Computed values

* sublimation Hf2(NMe2)8(s) → Hf2(NMe2)8(g), C2/c phase, molecular solid, 2 formula units in each primitive cell: rev-vdW-DF2 (remark: this method missed its lab check on differences between like compounds; this functional's sublimation energies depend on the pseudopotentials) static sublimation energy without vibrational contributions 145.5 kJ mol⁻¹, Δ_subH at 298 K 142.7 kJ mol⁻¹, negative of the intermolecular lattice energy 149.2 kJ mol⁻¹, single-molecule energy change on optimisation in vacuo from the solid-state geometry -3.7 kJ mol⁻¹